Simulation summary

According to r2SCAN+U, MgFeV(P<sub>2</sub>O<sub>7</sub>)<sub>2</sub> (No. 1) has an effective density of states at the valence band edge at room temperature of 6.7e+20 per cm³, a separation of the two highest valence bands in the VBM spin channel of 0.08 eV and an energy offset to the valence-band maximum of the other spin channel of 1.68 eV.
At the r²SCAN level, La<sub>3</sub>Pt<sub>4</sub>Ge<sub>4</sub> (No. 71) shows an ω<sub>p</sub> of 3.54 eV, a Fermi-surface rms average of v<sub>F</sub> of 4.25 ×10⁵ m/s, a figure of merit ρ<sub>0λ</sub> of 17.7 ×10⁻¹⁶ Ω m², a min. plasma freq. of 3.07 eV, a largest principal plasma frequency of 3.97 eV and an electrical resistivity times electron mean free path (ρ·λ) for transport along the best axis of 13.7 ×10⁻¹⁶ Ω m².
According to r2SCAN+rVV10, C<sub>12</sub>H<sub>17</sub>NO<sub>4</sub>S (No. 4) has a mean Bader charge on carbon atoms of 0.21 e, a mean Bader charge on hydrogen atoms of 0.05 e, a mean Bader charge on oxygen atoms of -1.26 e, a mean Bader charge on nitrogen atoms of -1.20 e and a mean Bader charge on sulfur atoms of 2.95 e.
According to r²SCAN, LiSmCu2P2 (P-3m1) has an elastic stiffness C11 of 231 GPa, an elastic stiffness C12 of 56.3 GPa, an elastic stiffness C13 of 44.1 GPa, an elastic stiffness C33 of 147 GPa, an elastic stiffness C44 of 52.7 GPa and an elastic stiffness C14 of -30.5 GPa.